Calculated properties

Crystal, System, Method, Remark, Result
"trimethylsilylated α-cristobalite SiO₂(101) (2.4 OSiMe3/nm², 2.4 OH/nm²)", "C atom (in a molecule with no bond to the surface; bonded to 3 H and N; C-N 1.46 Å) of intact adsorbed Sn(NMe2)4, coverage 0.61 × 10¹⁴ cm⁻²", HSE06 ΔSCF on r2SCAN+rVV10 geometries, "its lab check passed, but had no case like this; one of several forms of this termination; at best metastable, as a reacted form is lower", "C 1s core ionization energy (relative to the vacuum level of the surface with no adsorbate, calibrated using one experimental peak) 289.77 eV"
OH-terminated amorphous HfO₂ (6.7 OH nm⁻²), "C atom (in C4H10AlO; bonded to 3 H and C; one of 2 alike) of the adsorbed product of the step O-H* + AlMe2(OiPr) → O-AlMe(OiPr)* + CH4, coverage 0.84 × 10¹⁴ cm⁻²", PBEsol ΔSCF on r2SCAN+rVV10 geometries, "its lab check passed, but had no case like this; one small patch, and a learned potential made the glass; the product may have lower forms", "C 1s core ionization energy (relative to the vacuum level of the surface with no adsorbate, calibrated using one experimental peak) 289.64 eV"
bare (0001) face of beta-Si₃N₄, "C atom (bonded to 3 H and N; one of 4 alike) of intact adsorbed SiMe2(NMe2)2, coverage 0.67 × 10¹⁴ cm⁻²", HSE06 ΔSCF on r2SCAN+rVV10 geometries, "its lab check passed, but had no case like this; the surface is metastable, as it has a lower form; at best metastable, as a reacted form is lower", "C 1s core ionization energy (relative to the vacuum level of the surface with no adsorbate, calibrated using one experimental peak) 291.25 eV"
clean 4H-SiC (112̄0), "surface C atom (bonded to 3 Si, and to C of the adsorbate; level with the adsorbate-free surface's top heavy atom) beside reacted InMe3 (split into CH3In (on C and Si), CH3 (on Si) and CH3 (on C)), coverage 0.93 × 10¹⁴ cm⁻²", PBEsol ΔSCF on r2SCAN+rVV10 geometries, "its lab check passed, but had no case like this; other products may be lower", "C 1s core ionization energy (relative to the vacuum level of the surface with no adsorbate, calibrated using one experimental peak) 288.43 eV; C 1s CLS relative to the substrate component 0.33 eV"
bare Cu₂O(111) surface, "C atom (bonded to 3 H and C) of intact adsorbed acetic acid, coverage 0.81 × 10¹⁴ cm⁻²", r2SCAN ΔSCF on r2SCAN+rVV10 geometries, "its lab check passed, but had no case like this; another termination may be more stable; the surface is metastable, as it has a lower form; includes a rearrangement of the slab; less sure, as electrons probably drifted into a level that the hole pulls down", "C 1s core ionization energy (relative to the vacuum level of the surface with no adsorbate, calibrated using one experimental peak) 291.14 eV"
"OH/H-terminated Si(100)-(2×1) (one of each per dimer, all OH on the same side of the dimer row)", "C atom (bonded to 3 H and C; one of 4 alike) of intact adsorbed Hf(NEtMe)4, coverage 0.42 × 10¹⁴ cm⁻²", HSE06 ΔSCF on r2SCAN+rVV10 geometries, "its lab check passed, but had no case like this; the surface is metastable, as it has a lower form; at best metastable, as a reacted form is lower", "C 1s core ionization energy (relative to the vacuum level of the surface with no adsorbate, calibrated using one experimental peak) 289.47 eV"
hydroxylated m-ZrO₂(1̄11) at a bridging OH coverage of 4.5 nm⁻², "C atom (bonded to 3 H and C; one of 4 alike) of intact adsorbed SiH3(NiPr2), coverage 0.75 × 10¹⁴ cm⁻²", PBEsol ΔSCF on r2SCAN+rVV10 geometries, "its lab check passed, but had no case like this; a bond of the surface opens", "C 1s core ionization energy (relative to the vacuum level of the surface with no adsorbate, calibrated using one experimental peak) 289.04 eV"
"Ru(0001), with a full layer of H in fcc hollows", "C atom (bonded to N and 3 C; one of 2 alike) of intact adsorbed SiH2(NHtBu)2, coverage 0.63 per nm²", r2SCAN ΔSCF on r2SCAN+rVV10 geometries, "its lab check passed, but had no case like this; at best metastable, as a reacted form is lower; a charge-transfer final state, so the main line may lie higher", "C 1s binding energy (referenced to the Fermi level, calibrated to one measured line) 285.99 eV"
bare TiN(100) surface, "C atom (in C2H5Zn; bonded to 2 H, C and Zn) of the adsorbed product of the step ZnEt2 → ZnEt* + Et*, coverage 0.86 × 10¹⁴ cm⁻²", RPBE ΔSCF on r2SCAN+rVV10 geometries, "its lab check passed, but had no case like this; the product may have lower forms", "C 1s binding energy (referenced to the Fermi level, calibrated to one measured line) 283.92 eV"
bare Cu(111), "C atom (bonded to H and 2 C, and to Cu of the surface; one of 3 alike) of intact adsorbed (1,3-cyclohexadiene)(methylcyclopentadienyl)iridium, coverage 0.67 per nm²", RPBE ΔSCF on r2SCAN+rVV10 geometries, "its lab check passed, but had no case like this; partly dissociated, with a bond stretched by over 18%", "C 1s binding energy (referenced to the Fermi level, calibrated to one measured line) 283.92 eV"
W(110) (clean surface), "C atom (bonded to 2 H, N and C) of intact adsorbed BuNH2, coverage 0.88 × 10¹⁴ cm⁻²", r2SCAN ΔSCF on r2SCAN+rVV10 geometries, "its lab check passed, but had no case like this", "C 1s binding energy (referenced to the Fermi level, calibrated to one measured line) 285.98 eV"
OH-terminated amorphous Al₂O₃ (7.2 OH nm⁻²), "C atom (bonded to 2 C and Si) of intact adsorbed SiPh(OMe)3, coverage 0.45 × 10¹⁴ cm⁻²", HSE06 ΔSCF on r2SCAN+rVV10 geometries, "its lab check passed, but had no case like this; one small patch, and a learned potential made the glass; the surface is metastable, as it has a lower form", "C 1s core ionization energy (relative to the vacuum level of the surface with no adsorbate, calibrated using one experimental peak) 289.87 eV"
hydroxylated anatase TiO₂(001) surface (4.7 terminal OH/nm²), "C atom (in C7H20NSi, which has no bond to the surface; bonded to 3 H and Si; C-Si 1.85 Å; one of 2 alike) of reacted SiMe3(NEt2) (turned into C7H20NSi (with H from the slab, with no bond to the surface)), coverage 0.78 × 10¹⁴ cm⁻²", r2SCAN ΔSCF on r2SCAN+rVV10 geometries, "its lab check passed, but had no case like this; the real surface's full reconstruction is left out; other products may be lower", "C 1s core ionization energy (relative to the vacuum level of the surface with no adsorbate, calibrated using one experimental peak) 290.21 eV"
bare AlN(101̄0) surface, "C atom (in C4F3; bonded to F and C, and to N of the surface) of reacted hexafluorobutadiene (split into 3 × F (on Al) and C4F3 (on Al and N)), coverage 1.08 × 10¹⁴ cm⁻²", PBEsol ΔSCF on r2SCAN+rVV10 geometries, "its lab check passed, but had no case like this; other products may be lower; less sure, as electrons probably drifted into a level that the hole pulls down", "C 1s core ionization energy (relative to the vacuum level of the surface with no adsorbate, calibrated using one experimental peak) 293.18 eV"
unpassivated germanium (100) in the p(2×2) tilted-dimer structure, "C atom (in C4H10AlO; bonded to H, O and 2 C) of the adsorbed product of the step AlMe2(OiPr) → AlMe(OiPr)* + Me*, coverage 0.78 × 10¹⁴ cm⁻²", HSE06 ΔSCF on r2SCAN+rVV10 geometries, "its lab check passed, but had no case like this; the product may have lower forms; less sure, as electrons probably drifted into a level that the hole pulls down", "C 1s core ionization energy (relative to the vacuum level of the surface with no adsorbate, calibrated using one experimental peak) 291.78 eV"
Mo(110) (clean surface), "C atom (in C10H9Ni; bonded to H and 2 C, and to 2 Mo of the surface) of reacted NiCp2 (split into C10H9Ni (on Mo) and H (on Mo)), coverage 0.89 × 10¹⁴ cm⁻²", PBEsol ΔSCF on r2SCAN+rVV10 geometries, "its lab check passed, but had no case like this; other products may be lower", "C 1s binding energy (referenced to the Fermi level, calibrated to one measured line) 284.13 eV"